| formula | space group | case | functional | remark | result |
|---|---|---|---|---|---|
| cubic Li(100) on cubic RuGe(100) | - | - | r2SCAN+rVV10 with HSE06 band edges | this method failed a lab check: a barrier's change between two metals on one substrate | ΦBn 0.325 eV; ΦBp 0.225 eV |
| orthorhombic PtGe(001) grown on tetragonal WO3(001) | - | - | r2SCAN+rVV10 | this method failed a lab check: work of separation | interfacial work of separation 0.702 J/m2 |
| cubic ScAl3(110) grown on cubic TlBr(110) | - | - | r2SCAN+rVV10 | this method failed a lab check: work of separation | interfacial work of separation 1.14 J/m2 |
| monolayer SnSe2 stacked on monolayer TiNBr | - | - | r2SCAN+rVV10 with HSE06 band edges | - | conduction-band edge of SnSe2 above that of TiNBr 0.285 eV |
| rhombohedral Ni3S2(01-12) on tetragonal Li2CN2(101) | - | - | r2SCAN+rVV10 with HSE06 band edges | this method failed a lab check: a barrier's change between two metals on one substrate | ΦBn 3.20 eV; ΦBp 1.71 eV |
| Im-3m Na(100) on R32 Ni3Se2(10-11) | - | - | r2SCAN+rVV10 | - | interfacial work of separation 1.19 J/m2; minimum atom–atom distance between film and substrate 2.66 Å; work function of Na minus that of Ni3Se2 -1.96 eV |
| orthorhombic Na2S5(110) deposited on cubic La2O3(110) | - | - | r2SCAN+rVV10 with HSE06 band edges | - | valence-band edge of Na2S5 above that of La2O3 0.370 eV; conduction-band edge of Na2S5 above that of La2O3 -1.76 eV |
| Cmc21 Rb2S3(010) on P63mc GaN(11-20) | - | - | r2SCAN+rVV10 | - | interfacial work of separation 0.727 J/m2; minimum atom–atom distance between film and substrate 2.47 Å; interfacial dipole -2.83 eV |
| hexagonal WSe2(0001) deposited on hexagonal GaN(11-20), fit 3 | - | - | r2SCAN+rVV10 with HSE06 band edges | - | valence-band edge of WSe2 above that of GaN 1.19 eV; conduction-band edge of WSe2 above that of GaN -0.590 eV |
| monolayer BiClTe stacked on monolayer TiNBr | - | - | r2SCAN+rVV10 with HSE06 band edges | - | conduction-band edge of BiClTe above that of TiNBr 0.914 eV |
| Pb(001)/ZnTiO3(10−14) (ilmenite structure) interface | - | - | r2SCAN+rVV10 | - | equilibrium interface separation deq 2.07 Å |
| cubic InP(110) deposited on rhombohedral NdAlO3(10-14), fit 2 | - | - | r2SCAN+rVV10 with HSE06 band edges | 4f levels left out | valence-band edge of InP above that of NdAlO3 2.73 eV; conduction-band edge of InP above that of NdAlO3 -1.57 eV |
| Pa-3 MgSe2(100) on P63mc CdSe(10-10) | - | - | r2SCAN+rVV10 | - | interfacial work of separation 0.385 J/m2; minimum atom–atom distance between film and substrate 2.80 Å; interfacial dipole -0.128 eV |
| rhombohedral InSe(0001) grown on tetragonal AlInP2(100) [zincblende (110)] | - | - | r2SCAN+rVV10 | - | interfacial work of separation 0.212 J/m2; minimum atom–atom distance between film and substrate 3.32 Å; interfacial dipole -0.0696 eV |
| Ti8 W7 | P42/mnm | (101) slab | r2SCAN | - | E_surf 2.5 J/m2 |
| monolayer MoSe2 stacked on monolayer In2Se3-tet | - | - | r2SCAN+rVV10 with HSE06 band edges | this method failed a lab check: barrier for holes | valence-band edge of In2Se3-tet above that of MoSe2 0.124 eV |
| Fm-3m Ag(111) on Fd-3m MgAl2O4(111), fit 3 | - | - | r2SCAN+rVV10 with HSE06 band edges | this method failed a lab check: a barrier's change between two metals on one substrate | ΦBn 4.09 eV; ΦBp 3.18 eV |
| BN on Sb2Te3 | - | - | HSE06 with r2SCAN's spin-orbit shift | - | calculated band gap Eg of Sb2Te3 0.718 eV; calculated band gap Eg of BN 5.65 eV |
| cubic CaS(100) deposited on rhombohedral Ba3V2O8(01-12) | - | - | r2SCAN+rVV10 with HSE06 band edges | - | valence-band edge of CaS above that of Ba3V2O8 2.57 eV; conduction-band edge of CaS above that of Ba3V2O8 0.622 eV |
| cubic YPt3(111) grown on tetragonal KAlF4(102) | - | - | r2SCAN+rVV10 | this method failed a lab check: work of separation | interfacial work of separation 0.531 J/m2 |
| cubic PtSn2(111) on trigonal SrMg2N2(0001) | - | - | r2SCAN+rVV10 with HSE06 band edges | this method failed a lab check: a barrier's change between two metals on one substrate | ΦBn 1.61 eV; ΦBp 1.33 eV |
| P-31m CdAs2O6(10-10) on Fm-3m Rb2PbCl6(100) | - | - | r2SCAN+rVV10 | - | interfacial work of separation 0.236 J/m2; minimum atom–atom distance between film and substrate 2.95 Å; interfacial dipole 1.27 eV |
| hexagonal BaTiSi3O9(0001) grown on GaSe(0001) [P63/mmc] | - | - | r2SCAN+rVV10 | - | interfacial work of separation 0.263 J/m2; minimum atom–atom distance between film and substrate 3.02 Å; interfacial dipole -0.0698 eV |
| Heusler Co2TaGa | - | - | r2SCAN | - | B0 219 GPa |